Compound & Symmetry & Theory & Magnetization M [μB/atom] \\
\hline
Co$_{3}$Al$_{3}$Si & R-3m & r²SCAN & 0.19 \\